First-principles data

With r2SCAN meta-GGA, we obtain for Mn4P3 [C2/m] (at 12 GPa) a longest Mn–neighbour distance in the first coordination sphere of 2.534 Å and a relative change in volume ΔV/V0 of -12.03 %.